Simulation summary

PW91 gives YPt2Sb2 in I4/mmm an electronic DOS in a window of about ±0.2 eV centered on the Fermi energy of 0.356 states/eV per atom. PBEsol predicts that hexagonal CoAg intermetallic in P-6m2, hexagonal has an electronic DOS in a window of about ±0.2 eV centered on the Fermi energy of 1.141 states/eV per atom, a Fermi-surface average of vF of 2.999 10⁵ m/s, a spin polarization near the Fermi level of -73.17 % and a largest atomic spin magnetic moment of 1.778 μ_B. PBEsol gives rhombohedral SnCdSTe in R3m, rhombohedral an electronic DOS in a window of about ±0.2 eV centered on the Fermi energy of 0.134 states/eV per atom. PBE gives tetragonal tantalum chromium nitride Ta₃Cr₃N₄ in P4mm, tetragonal (remark: doubtful) an electronic DOS in a window of about ±0.2 eV centered on the Fermi energy of 0.655 states/eV per atom. rSCAN predicts that Mg2MoN2F in P-6m2 has an electronic DOS in a window of about ±0.2 eV centered on the Fermi energy of 0.324 states/eV per atom. PBE predicts that Pt2PdNiSi4 in Pm has an electronic DOS in a window of about ±0.2 eV centered on the Fermi energy of 0.283 states/eV per atom. PBEsol predicts that monoclinic GeWO₅ in Pm, monoclinic (at the lattice parameters of SnWO₅) (remark: doubtful) has an electronic DOS in a window of about ±0.2 eV centered on the Fermi energy of 0.086 states/eV per atom. r²SCAN gives monoclinic Ag₂Cu₃NiSn₂ intermetallic in Pm, monoclinic (uniaxial strain ∥ [001]: +3%, transverse dimensions constant) an electronic DOS in a window of about ±0.2 eV centered on the Fermi energy of 0.349 states/eV per atom. PBE+rVV10L gives C15 Laves phase BaPd2 in Fd-3m (+2.4% biaxial strain in the (001) plane) (remark: doubtful) an electronic DOS in a window of about ±0.2 eV centered on the Fermi energy of 0.226 states/eV per atom. r2SCAN+rVV10 gives monoclinic tin molybdenum sulfide SnMoS₄ in P2/m, monoclinic an electronic DOS in a window of about ±0.2 eV centered on the Fermi energy of 0.354 states/eV per atom. PBEsol predicts that rhombohedral lead silicide Pb₉Si in R3m, rhombohedral (remark: doubtful) has an electronic DOS in a window of about ±0.2 eV centered on the Fermi energy of 0.275 states/eV per atom. PBE+D3(BJ) gives WTiSSe3 in P3m1 (+1% biaxial strain in the (0001) plane) an electronic DOS in a window of about ±0.2 eV centered on the Fermi energy of 0.198 states/eV per atom, a ΔE vs. the undeformed cell of 2.354 meV/atom and a ⟨σ∥⟩ (tension positive) of 2.017 GPa. revTPSS gives Hf2ZrTi2N5 in Imm2 (+1% biaxial strain in the (001) plane) an electronic DOS in a window of about ±0.2 eV centered on the Fermi energy of 0.355 states/eV per atom. PBEsol predicts that monoclinic AuAgPb₃ intermetallic in C2, monoclinic has an electronic DOS in a window of about ±0.2 eV centered on the Fermi energy of 0.425 states/eV per atom. r²SCAN predicts that V2TaMoC4 in C2/m has an electronic DOS in a window of about ±0.2 eV centered on the Fermi energy of 0.429 states/eV per atom. r²SCAN gives ZnAl in R-3m (on the lattice of CdAl) an electronic DOS in a window of about ±0.2 eV centered on the Fermi energy of 0.360 states/eV per atom and a Fermi-surface average of vF of 13.50 10⁵ m/s. PBEsol gives tetragonal FePt₂Li intermetallic in P4/mmm, tetragonal (at the lattice parameters of FePt₂Ni) an electronic DOS in a window of about ±0.2 eV centered on the Fermi energy of 0.760 states/eV per atom, a Fermi-surface average of vF of 3.674 10⁵ m/s, a spin polarization near the Fermi level of -49.06 %, a largest atomic spin magnetic moment of 3.092 μ_B, a direction-averaged Drude plasma frequency of 5.989 eV and an in-plane Drude plasma frequency of 6.021 eV. PBEsol predicts that orthorhombic zirconium titanium carbide Zr₂TiC₃ in Immm, orthorhombic (at the lattice parameters of Nb₂TiC₃) has an electronic DOS in a window of about ±0.2 eV centered on the Fermi energy of 0.144 states/eV per atom. RPBE gives an isolated sheet of Ga₂Se₂Te an electronic DOS in a window of about ±0.2 eV centered on the Fermi energy of 0.284 states/eV per atom. revPBE predicts that Zr3Cu in Pm-3m (-0.5% uniaxial strain along [111]) has an electronic DOS in a window of about ±0.2 eV centered on the Fermi energy of 1.296 states/eV per atom, a Fermi-surface average of vF of 2.737 10⁵ m/s, a ΔE vs. the undeformed cell of 0.138 meV/atom and a uniaxial stress σ (positive in tension) of -0.423 GPa. PBE gives RhNiAl2 in P4/mmm (at 6 GPa) an electronic DOS in a window of about ±0.2 eV centered on the Fermi energy of 0.418 states/eV per atom and a Fermi-surface average of vF of 4.772 10⁵ m/s. MS2 gives a sheet of VSn2S6 (+2% biaxial strain in its plane) (remark: doubtful) an electronic DOS in a window of about ±0.2 eV centered on the Fermi energy of 0.332 states/eV per atom. PBEsol gives cubic Li₃Cu intermetallic in Pm-3m, cubic (at the lattice parameters of Au₃Cu) an electronic DOS in a window of about ±0.2 eV centered on the Fermi energy of 0.379 states/eV per atom and a Fermi-surface average of vF of 6.229 10⁵ m/s. r2SCAN+rVV10 predicts that orthorhombic silver oxide AgO₂ in Cmcm, orthorhombic has an electronic DOS in a window of about ±0.2 eV centered on the Fermi energy of 0.638 states/eV per atom. revPBE predicts that cubic ScCo₂ intermetallic in Fd-3m, cubic has an electronic DOS in a window of about ±0.2 eV centered on the Fermi energy of 1.079 states/eV per atom, a spin polarization near the Fermi level of -53.61 % and a largest atomic spin magnetic moment of 1.178 μ_B. PBE predicts that orthorhombic MnCoPtNi intermetallic in Pmmm, orthorhombic has an electronic DOS in a window of about ±0.2 eV centered on the Fermi energy of 1.090 states/eV per atom, a Fermi-surface average of vF of 2.582 10⁵ m/s, a spin polarization near the Fermi level of 32.93 % and a largest atomic spin magnetic moment of 2.918 μ_B. RPBE predicts that monoclinic WHfGe₂Si₂ in C2, monoclinic has an electronic DOS in a window of about ±0.2 eV centered on the Fermi energy of 0.221 states/eV per atom. vdW-DF gives monoclinic titanium tin sulfide TiSnS₄ in P2/m, monoclinic an electronic DOS in a window of about ±0.2 eV centered on the Fermi energy of 0.208 states/eV per atom. optB86b-vdW predicts that monoclinic SnHfTe₃S in Pm, monoclinic (shear strain of +3% between the [010] and [100] directions) (remark: doubtful) has an electronic DOS in a window of about ±0.2 eV centered on the Fermi energy of 0.224 states/eV per atom. PBE predicts that orthorhombic gold tin antimonide AuSn₈Sb in C222, orthorhombic ((001)-plane biaxial strain: +2.25%, cell clamped out of plane) has an electronic DOS in a window of about ±0.2 eV centered on the Fermi energy of 0.500 states/eV per atom, a ΔE vs. the undeformed cell of 8.602 meV/atom and a ⟨σ∥⟩ (tension positive) of 2.029 GPa. r²SCAN predicts that hexagonal cobalt silicide Co₂Si in P6₃/mmc, hexagonal (pressure: 16 GPa) has an electronic DOS in a window of about ±0.2 eV centered on the Fermi energy of 0.677 states/eV per atom. PW91 predicts that IrRh4Al5 in P4/m has an electronic DOS in a window of about ±0.2 eV centered on the Fermi energy of 0.269 states/eV per atom.